Calculated properties

| Crystal | Symmetry | Case | Functional | Remark | Result |
|---|---|---|---|---|---|
| gas-phase dissociative electron attachment e⁻ + Mg(NEtMe)2 → Mg(NEtMe)⁻ + NEtMe | - | - | ωB97M-V//ωB97X-D3(BJ) | not checked against measurements | minimum energy thermochemically required for the reaction at 0 K 1.87 eV |
| Se-substituted AlSb (F-43m, Sb-site dopant fraction 6.25%, dopant concentration 1.1×10²¹ cm⁻³) | - | periodic array of neutral dopants, at the undoped r2SCAN+rVV10 lattice, no spin-orbit coupling | r²SCAN | the same calculation in HSE06 missed its lab check; the sampled k-points may miss some valleys | optical effective mass of the undoped host with the same number of electrons added in a jellium background 0.413 m_0; unscreened plasma energy E_p of the undoped host with an equal conduction-electron density on a uniform positive background 1.89 eV |
| thermal Cu ALD on Cu(111) (Cu(acac)2 + SiH(CH3)3) | - | doses: 10 Pa for 2 s then 100 Pa for 10 s, with 5 s purges, acac: acetylacetonate | a mean-field microkinetic model on optB88-vdW//rev-vdW-DF2 (worse than guessing on published processes) | this model missed its lab check; the precursor already loosens a ligand as it lands; the model has no sink for the precursor's carbon, so any that stays limits growth; no growth of Cu, with solid C favoured; that may be false, as this functional puts deposition too far uphill | net Cu GPC at 200 °C 0.054 atoms/nm² |
| normal spinel MgAl2O4 | - | interstitial Pt atom | HSE06 | a lower state may be missing; this method missed its lab check on levels | zero-phonon line energy E_ZPL for capture of an electron by the defect with charge +1 3.74 eV; reorganization energy for electron capture by the q = +1 defect 1.17 eV; mean phonon energy of the q → q − 1 electron-capture transition with q = +1 79 meV; Huang–Rhys factor S (lower bound, electron capture, q = +1) 14.7; classical barrier height E_b for radiationless electron capture at defect charge +1 1.41 eV; vertical emission energy for radiative electron capture by the +1 state 2.57 eV |
| Ni5Al3 | Cmmm | randomly placed Ni atoms on Al sites, 6.2 per 100 lattice sites, or 17% of the Al sites, begun with parallel moments, atoms at rest, averaged over directions, two spin channels in parallel | PBEsol + Kubo-Greenwood | spin mixing could raise it | ρ_res 70.0 μΩ cm; residual resistivity per unit defect concentration 11 μΩ cm per % of sites |
| In2O3:Re (Ia-3, [Re] = 9.5×10²⁰ cm⁻³, 3.12% of In sites) | - | periodic array of neutral dopants, site beside 6 O, at the undoped r2SCAN lattice, site symmetry -3, no spin-orbit coupling | TASK on r2SCAN geometries | not checked against measurements | shift of the lowest majority-spin VBM-derived level upon doping -0.355 eV; spectral weight of the lowest level of the split valence band edge (majority spin) 7 %; doping-induced shift of the second-lowest level of the split valence band edge (majority spin) -0.041 eV; majority-spin spectral weight of the second-lowest level of the split valence band edge 81 % |
| reaction Pt(CH3)3(Cp)* → Pt(CH2)(CH3)2(Cp)* + H* on Si-terminated PtSi(011) (axes b < a < c) precovered with 17.7 Pt per nm² | - | 1.58 nm² cell | rev-vdW-DF2 | this method missed its lab check on clean surfaces' barriers; the barrier may be far too high, as the path may not begin at the reactant's lowest pose | E_TS relative to the gas-phase reactant -1.23 eV |
| decomposition of CH3CH2OH* into CH2CH2OH* and H* over Rh(111) with MeCp preadsorbed at 1.9 × 10¹⁴ cm⁻² | - | 1.57 nm² cell | r2SCAN+rVV10//rev-vdW-DF2 | not checked against measurements; the slab's lower magnetic state isn't used | reaction energy with each species adsorbed separately -0.10 eV |